| crystal | theory | remark | result |
|---|---|---|---|
| gas-phase ligand-exchange reaction NbF₅ + Zn(C₂H₅)₂ → Nb(C₂H₅)F₄ + Zn(C₂H₅)F | r2SCAN-D4//ωB97X-D3(BJ) | not checked against measurements | ΔH_rxn at 298 K 37.8 kJ mol⁻¹ |
| gas-phase reaction HfF3 → HfF2 + F | ωB97M-V//PBE0-D3(BJ) | not checked against measurements | enthalpy of reaction at 298 K 638.0 kJ mol⁻¹ |
| gas-phase ligand-exchange reaction Si(OCH₃)₄ + AlH₃ → SiH(OCH₃)₃ + AlH₂(CH₃O) | CCSD(T)//ωB97X-D3(BJ) | not checked against measurements | ΔH_rxn at 298 K -15.5 kJ mol⁻¹ |
| gas-phase reaction Si(vinyl)4 → SiH(vinyl)3 + C2H2 | ωB97M(2)//PBE0-D3(BJ) | not checked against measurements | enthalpy of reaction at 298 K 177.7 kJ mol⁻¹ |